r2SCAN ΔSCF on HSE06 geometries run on commensurately grown Si0.5Ge0.5 on the (001) surface of silicon, Ge atom (bonded to 4 Si at 2.40 to 2.60 Å; 3.6 Å from the defect's centre; 0.9 Å into the Si0.5Ge0.5 from the interface) at a Si vacancy (charge -2; 3.5 Å into the Si0.5Ge0.5 from the interface) in a stack (remark: atoms' shifts narrowly missed their lab check; one small model of the interface) finished: ΔBE (Ge 2p, same atom, with defect minus without) = -0.83 eV
DD-PBE0 on HSE06 geometries run on rutile GeO2 (P42/mnm), As on Ge's site next to N on O's site, charge +1, spin 1/2, about Cs symmetry, nucleus: O with 1 As at 1.85 Å and 2 Ge at 1.94 Å, 2.43 Å from the atom with the most spin finished: isotropic ¹⁷O hyperfine constant A_iso = 4.97 MHz, ¹⁷O dipolar hyperfine coupling T (A∥ = a_iso + 2T) = -1.50 MHz, ¹⁷O quadrupolar coupling constant C_Q = 8.49 MHz, Voronoi spin population of the atom = 0.000 electrons
r2SCAN+rVV10//rev-vdW-DF2 run on the reaction NiCp(NO)* → Ni(cyclo[CCHCHCHCH])(NO)* + H* on Al/Ni-terminated NiAl(110) precovered with 3.0 (Cp) per nm², 1.64 nm² cell (remark: the same calculation in rev-vdW-DF2 missed its lab check on clean surfaces' barriers; the clean surface's cell may differ in width) finished: ΔΔE_TS (covered − clean, each vs. gas phase) = 0.93 eV
LC-ωPBE-D3(BJ)/SMD//B3LYP-D4 run on hydrolytic Si–O bond cleavage in the titanium silicate cluster SiF3-OTi(OH)3 with aqueous H3O⁺ as the acid, with 3 extra explicit water molecules and 1 M etchant, via an associative route (remark: this method missed its lab check; includes the metal's uptake of water; the metal may hold too few waters; forms with a further bridge, which can be much lower, were left out) finished: Gibbs free energy of the reactant complex relative to the separated reactants at 25 °C = 3.5 kJ/mol, Gibbs free energy of the first transition state (Si-O bond formation) relative to the separated reactants at 25 °C = 28.2 kJ/mol, free energy of intermediate 1 (adduct) at 25 °C with respect to the separated reactants = 17.0 kJ/mol, G_rel of the 2nd TS (H transfer, 25 °C, reference: reactants at infinite separation) = 18.9 kJ/mol, G_rel of intermediate 2 (adduct, 25 °C, reference: reactants at infinite separation) = 11.3 kJ/mol, Gibbs free energy of TS3 (Si-O bond cleavage) relative to the separated reactants at 25 °C = 37.4 kJ/mol
RPBE on r2SCAN geometries run on TiAlN2 (I41/amd), In migration by the vacancy mechanism, an ordered alloy, on N's site, paired with a vacancy of N (remark: not checked against measurements) finished: solute–vacancy binding energy (positive = attractive) = 1.54 eV
HSE06 on r2SCAN+rVV10 geometries run on layered hexagonal (held flat) ZnS with Cd on 16.7% of the cation sites, stress-free, one quasi-random Zn40Cd8S48 cell (remark: this method missed its lab check) finished: computed band gap (counting any defect levels) = 2.56 eV
HISS run on interstitial H in amorphous In-Ga-Zn oxide (In:Ga:Zn = 5:1:6), 162-atom sample no. 3, Fermi level at the conduction band minimum, against ½H2 (remark: a learned potential made the glass; not checked against measurements) finished: ΔE_f(q = -1) at the lowest-energy site, with q = -1 limited to the hydride = 0.44 eV
LDA on PBEsol geometries run on CoSi2 (Fm-3m), randomly placed Pt atoms on Co sites, 2.9 per 100 lattice sites, or 9% of the Co sites finished: N(E_F) = 0.30 states/(eV atom)
optB86b-vdW run on monolayer GaSe-type InS on a polar monolayer of α-In2Se3-type In2S3, 1×1 on 1×1 cells, the polar layer strained to fit, the polar layer's dipole towards GaSe-type InS, which lies on its fourfold side (remark: not checked against measurements) finished: energy of the valence band top measured from the vacuum level above = -5.703 eV, E_C − E_vac,top = -4.869 eV
r2SCAN+rVV10 run on H-free amorphous silicon oxycarbide with 9 at.% C (Si42C10O64 model), reaction Si-C + H2S → Si-SH + H-C of one molecule with one Si-C bond, at one 1.97 Å Si–C bond picked for a low product, with the attacked Si bonded to 3 O and 1 C, and the leaving C to 4 Si at 100°, 110° and 111° to the bond (remark: barely checked against measurements; the glass is a bond-switching model; probably about 0.2 eV too low, to judge by coupled cluster on molecules; the highest of 2 saddles) finished: transition-state energy relative to the gas-phase molecule and pristine glass = 1.81 eV, transition-state energy above the molecule's lowest state beside the bond = 2.26 eV
r2SCAN+rVV10 run on one Cs atom on substrate-free monolayer 1H-WS2 with a W-centred vacancy complex that includes all six S neighbours, three from each face, at its final position after adsorption finished: Bader charge on the Cs atom = 0.85 e, Hirshfeld spin moment of Cs = 0.01 μ_B, net spin moment = 1 μ_B, minimum Cs–S distance = 3.52 angstrom, minimum Cs–W distance = 4.30 angstrom
optB86b-vdW run on a 5-layer stack of MoS2 in AbA BcB CaC AbA CaC stacking, sites lettered from the bottom, anions in capitals (remark: not checked against measurements; this method probably binds layers somewhat too strongly) finished: per-interface interlayer cohesive energy = 25.23 meV/Å²
r2SCAN+rVV10 run on otherwise clean Si(001)-2×1, with its top three layers of Ge, reaction Cl* + H* → HCl(g) (recombinative desorption) at the two atoms of one dimer (Ge-Cl and Ge-H), 2.36 nm² cell finished: lower bound on the imaginary mode frequency at the first-order saddle point = 267 cm-1
DD-r2SCAN run on monoclinic hafnium(IV) oxide, pair made of a hydrogen interstitial and a missing hafnium atom (H_i–v_Hf), μ_tot(q = +1) = 0 μB, μ_tot(q = 0) = 1 μB, q = 0 in a metastable atomic configuration (remark: a lower electronic state was found; the carrier changes its orbital on the way; one vibration describes it poorly; from an extrapolated curve; such barriers missed their lab check, and real ones can be far lower) finished: classical thermal barrier for electron capture from the 1D configuration-coordinate model, starting charge state +1 = 0.00 eV
HSE06 on r2SCAN+rVV10 geometries run on free-standing θ-Al2O3(-201) slab (C2/m) with 4 cation layers, clean slab, indexed to a 11.8 × 2.9 × 5.6 Å bulk cell (remark: not checked against measurements) finished: surface energy (mean of both faces) = 1.29 J/m^2
G0W0@ωB97X-D3(BJ)//ωB97X-D3(BJ) run on gaseous SiF3(NEt2), name: (diethylamino)trifluorosilane finished: negative of the energy of occupied level 13 relative to vacuum, counted from the highest, degenerate levels grouped = 16.5 eV, negative of the energy of occupied level 14 relative to vacuum, counted from the highest, degenerate levels grouped = 16.8 eV, negative of the energy of occupied level 15 relative to vacuum, counted from the highest, degenerate levels grouped = 17.8 eV, negative of the energy of occupied level 16 relative to vacuum, counted from the highest, degenerate levels grouped = 18.0 eV, negative of the energy of occupied level 17 relative to vacuum, counted from the highest, degenerate levels grouped = 19.4 eV
transition-state theory on PBEsol run on one adsorbed Cl atom on an Zr(0001) substrate (remark: the same calculation in r2SCAN+rVV10 missed its lab check on barriers) finished: single-path hopping rate in the most favorable direction at 25 °C = 1.4e+10 s⁻¹, single-path hopping rate in the most favorable direction at 100 °C = 4e+10 s⁻¹, single-path hopping rate in the most favorable direction at 250 °C = 1.4e+11 s⁻¹
harmonic transition-state theory on rev-vdW-DF2 run on splitting of N(CH3)2* into CH3NCH2* and H* on Si-terminated RhSi(011) in the MnP structure type, indexed with b < a < c, precovered by 12.6 Si per square nanometre, slab cell with a surface area of 1.58 nm² (remark: this method missed its lab check on clean surfaces' barriers; the surface itself rearranges; the search may have missed a lower arrangement of the layer; the barrier may be too low, as DFT didn't follow the whole path) finished: base-10 logarithm of the forward reaction rate constant in s⁻¹ at 200 °C = 3.9, base-10 logarithm of the forward reaction rate constant in s⁻¹ at 300 °C = 5.6, base-10 logarithm of the forward reaction rate constant in s⁻¹ at 400 °C = 6.8, log₁₀(k_−1/s⁻¹), reverse step, per site with θ = 1 for each reacting adsorbate, T = 300 °C = 2.8
DFT (r2SCAN) run on orthorhombic zirconium disilicide (Cmcm, orthorhombic), argon interstitial (Ar_i), minimum-energy configuration, Ar_Si plus kicked-out Si, Ar coordination 2 Zr + 7 Si, off-lattice host Si finished: minimum Ar-Zr distance = 2.46 angstrom, minimum Ar-Si distance = 2.66 angstrom, off-center displacement of Ar from the vacancy at the nearest ideal Si site = 0.69 angstrom
PBEsol on rescaled r2SCAN geometries run on WN (Pm-3m), interstitial He, most stable site, He next to 6 N, He taken from He gas (remark: not checked against measurements) finished: dissolution energy neglecting zero-point vibrations = 1.38 eV, solution energy including r2SCAN zero-point energy = 1.51 eV
rev-vdW-DF2 run on CCHCHC(C)C* → CCHCHCC* + C* on O/Ir(211) (O precoverage = 3.7 nm⁻²), slab cell with a surface area of 1.09 nm² (remark: this method missed its lab check on clean surfaces' barriers; the layer rearranges into a higher form than its reference, and a lower one may exist) finished: forward barrier E_a,fwd, referenced to the adsorbed reactant = 1.40 eV, E_a,rev (from separately adsorbed products) = 1.54 eV, ΔΔE_TS (covered − clean, each vs. gas phase) = 1.37 eV
binary-encounter-Bethe (BEB) theory on Hartree-Fock orbitals with an ωB97M-V threshold run on gaseous BMe2(CH2Ph), name: (benzyl)dimethylborane (remark: not checked against measurements) finished: electron collisional ionisation rate coefficient in a Maxwellian plasma with kT_e = 2 eV = 7.1e-16 m³/s, electron collisional ionisation rate coefficient in a Maxwellian plasma with kT_e = 3 eV = 5e-15 m³/s, electron collisional ionisation rate coefficient in a Maxwellian plasma with kT_e = 5 eV = 3e-14 m³/s, electron collisional ionisation rate coefficient in a Maxwellian plasma with kT_e = 10 eV = 1.6e-13 m³/s
LC-ωPBE-D3(BJ)/SMD//B3LYP-D4 run on Ti-N bond scission of Ti(NH2)3-NHTi(NH2)3 by H3PO4 in water, as a cluster model of nitrogen-rich Ti nitride, explicit solvation by 3 extra H2O, etchant conc. 1 M, alternate mechanism to the lowest found, via initial addition of the new ligand to the metal (remark: this method missed its lab check; the metal has fewer neighbors than in many solids, so may react far more easily than its film; the metal may hold too few waters; ωB97M-V's barriers on metals are below measured ones; forms with a further bridge, which can be much lower, were left out) finished: maximum Gibbs energy rise from the reactants or any minimum to a later transition state at 25 °C = 63.1 kJ/mol
RPBE ΔSCF on r2SCAN+rVV10 geometries run on Rh(111) (clean surface), C atom (in CO; bonded to O, and to 3 Rh of the surface) of reacted Cr(CO)6 (split into C4CrO4 (on Rh) and 2 × CO (on Rh)), adsorbate coverage of 1.01 per nm² (remark: its lab check passed, but had no case like this; other products may be lower) finished: C 1s core-level binding energy relative to E_F (calibrated against one experimental peak) = 285.20 eV